Calculated properties

At the DFT-HSE06 level, InVO4 (I4_1/a, #88) (with the lattice vectors of ScVO4) shows a calculated band gap of 3.32 eV.
According to DFT-HSE06, In2AlNSb2 (P3m1, #156) (under 2 GPa pressure) has a calculated band gap of 0.00 eV.
At the DFT-HSE06 level, Rb2Li2SeTe (P4mm) (on the lattice of K2Li2SeTe) shows a calculated band gap of 3.36 eV.
According to HSEsol+SOC, Y2Ni2Te (P-6m2, #187) (-2% isotropic strain within the (0001) plane) has a calculated band gap of 0.00 eV.
According to WC, SrGeP2O8 (C2/m) has a calculated band gap of 4.52 eV.
At the DFT-HSE06 level, Sc5Pd (C2/m, #12) shows a calculated band gap of 0.00 eV.
According to HSEsol, ordered Hg0.25Mg0.75S0.25Te0.75 (Amm2, #38) has a calculated band gap of 1.27 eV.
At the HISS level, AgAl3 (P2/c, #13) shows a calculated band gap of 0.00 eV.